First-principles data

Task: estimate the PET-OMAD-S (machine-learned potential) result for C₅Si₄Zr (No. 156).
Answer: volume 11.5 Å³/atom